Computed values

formula; case; method; remark; net spin on all the N atoms [electrons]; net spin on all the O atoms [electrons]; net spin on all the Si atoms [electrons]; net spin on all the Zr atoms [electrons]
zircon (ZrSiO4); N atom occupying an O lattice site, spin-1 center in the +3 charge state, symmetry close to C1; r²SCAN on HSE06 geometries; "this charge is never the stable one; a lower, rearranged state exists"; 1.48; 0.48; 0.02; 0.02